{"formula": "Mn3Ru", "sg": "Cmcm", "xc": "DFT-r2SCAN", "saturation magnetic polarisation J_s [T]": 0.82, "electron spin polarisation at ε_F [%]": 20}